Calculated properties

1. Rh2AuIn (space group Fm-3m): r²SCAN L* 80, CIELAB a* 1, colour coordinate b* 4, chroma (C*_ab) 4
2. Na2LiTaS4 (space group P-42m): r2SCAN+rVV10 first-neighbor distance r(Ta–S) 2.28 Å, first-neighbor distance r(Li–S) 2.48 Å, first-neighbor distance r(Na–S) 2.82 Å